{"formula": "clean (110) face of GaAs", "case": "neutral Bi atom on As's site, 1.35 nm² surface cell", "xc": "RPBE//r2SCAN+rVV10", "remark": "r2SCAN+rVV10 missed its lab check", "surface segregation energy from the 6th atomic layer, negative if favorable [eV]": -0.87, "subsurface segregation energy from layer 6 to layer 2, negative if favored [eV]": -0.16, "ΔE_seg from layer 6 to layer 3, negative when the atom prefers layer 3 [eV]": -0.15, "E_seg(6→4), negative = favourable [eV]": -0.02}
{"formula": "4H-silicon carbide", "case": "Ga_{Si}-O_{C} pair, minimum-energy configuration at every charge state", "xc": "DFT-HSE06", "remark": "not checked against measurements", "shift of the defect formation energy on -1.5% hydrostatic volume change, q = +1, Fermi level pinned at the valence band maximum [meV]": 51, "shift of the defect formation energy on +1.5% hydrostatic volume change, q = +1, Fermi level pinned at the valence band maximum [meV]": -52, "strain-induced shift in formation energy under -2% in-plane biaxial strain on (001), q = +1, EF = E_VBM [meV]": 179, "strain-induced shift in formation energy under +2% in-plane biaxial strain on (001), q = +1, EF = E_VBM [meV]": -28, "change in defect formation energy at -1% strain under uniaxial stress along [100] for charge state +1, most favorable orientation, Fermi level at the VBM [meV]": 86, "change in defect formation energy at +1% strain under uniaxial stress along [100] for charge state +1, most favorable orientation, Fermi level at the VBM [meV]": 12}